Compound, Space group, System, Theory, Result
W8Mo, I4/mmm, -, EAM (force field), minimum optical phonon frequency ω_min at the Γ point (imaginary modes negative) 115.3 cm^-1
Fe2GeO5, Cmcm, "(010) surface, 9.8 Å film", PBEsol, density of electronic states g(E) within roughly 0.2 eV on either side of the Fermi level 0.520 states/eV per atom; spin polarization near EF -34.10 %; maximum atom-resolved spin moment 3.425 Bohr magnetons